Calculated properties

Compound & Symmetry & Functional & Remark & Enthalpy of mixing ΔH_mix from the C2/c end members PtSe2O5 and PdSe2O5 [meV/atom] \\
\hline
PdPtSe4O10 & P-1 & PW91 & doubtful: it includes the strain energy of another functional's geometry & -0.818 \\